ωB97M-V//ωB97X-D3(BJ) run on gas-phase reaction CoH(CO)⁻ → Co(CO)⁻ + H (remark: not checked against measurements; unsure, as CCSD(T) disagrees; the double hybrid and the other functionals disagree; spin-contaminated) finished: dissociation energy at 0 K = 3.45 eV
ωB97M-V//ωB97X-D3(BJ) run on FeI3⁺(g) dissociating from its rearranged geometry to FeI2⁺(g) and I(g) (remark: not checked against measurements; includes a large, rough spin-orbit shift; unsure, as CCSD(T) disagrees; a ground state's spin is unsure) finished: dissociation energy at 0 K = 1.68 eV
ωB97M-V//ωB97X-D3(BJ) run on gas-phase H⁻ elimination from CHF2OCH3⁻ (a complex of weakly interacting fragments) to form CH3OCF2, parent molecule: difluoromethyl methyl ether (remark: not checked against measurements; the ion is at best metastable) finished: dissociation energy at 0 K = 3.59 eV
ωB97M-V//ωB97X-D3(BJ) run on the gas-phase dissociation Ta(tBu)F4⁺ → Ta(tBu)F3 + F⁺ (remark: not checked against measurements) finished: dissociation energy at 0 K = 14.77 eV
ωB97M-V//ωB97X-D3(BJ) run on unimolecular decomposition of isolated BBr⁺ to B and Br⁺ (remark: not checked against measurements) finished: dissociation energy at 0 K = 6.39 eV
ωB97M-V//ωB97X-D3(BJ) run on gas-phase dissociation Mo(CO)5(PMe3)⁺ → Mo(CO)5⁺ + PMe3 (remark: not checked against measurements; far from the other functionals) finished: dissociation energy at 0 K = 2.67 eV
ωB97M-V//ωB97X-D3(BJ) run on gas-phase dissociation SiI(NMe2)3⁻ → Si(NMe2)3 + I⁻ (remark: not checked against measurements; the ion is at best metastable; a dipole-bound anion wouldn't show in this basis) finished: dissociation energy at 0 K = 0.38 eV
ωB97M-V//ωB97X-D3(BJ) run on gas-phase dissociation Mo(NMe2)4⁺ → Mo(NMe2)3⁺ + NMe2 (remark: not checked against measurements; a ground state's spin is unsure) finished: dissociation energy at 0 K = 3.37 eV
ωB97M-V//ωB97X-D3(BJ) run on gas-phase cleavage of the parent ion SiCl2I⁺ into the fragment ion SiCl2⁺ and atomic I (remark: not checked against measurements) finished: dissociation energy at 0 K = 3.27 eV
ωB97M-V//ωB97X-D3(BJ) run on gas-phase dissociation Zr(iPr)(OMe)3⁻ → Zr(OMe)3⁻ + iPr (remark: not checked against measurements; the ion is at best metastable) finished: dissociation energy at 0 K = 1.97 eV
ωB97M-V//ωB97X-D3(BJ) run on gas-phase dissociation RhCp(CO)(PMe3)⁻ → RhCp(CO)⁻ + PMe3 (remark: not checked against measurements; the ion is at best metastable; a dipole-bound anion wouldn't show in this basis) finished: dissociation energy at 0 K = 0.86 eV
ωB97M-V//ωB97X-D3(BJ) run on gas-phase dissociation BCl3(PMe3)⁻ (in loosely held pieces) → BCl2(PMe3)⁻ + Cl (remark: not checked against measurements; the ion is at best metastable; a dipole-bound anion wouldn't show in this basis) finished: dissociation energy at 0 K = 3.94 eV